aqueous-phase [Y(NO₃)(OH)(H₂O)₅]+, distorted dodecahedral, singlet, ligand bound by 2 O; ligand, in any protonation state: nitrate by ωB97M-V/SMD//B3LYP-D4 with no outer waters → lowest Y–O(L) Wiberg bond order 0.22, maximal Wiberg bond index from Y to a ligand O atom 0.24, yttrium–hydroxo Wiberg bond order (WBO) 0.73, smallest WBI between Y and a coordinated water molecule 0.29, largest Y–water Wiberg bond order 0.31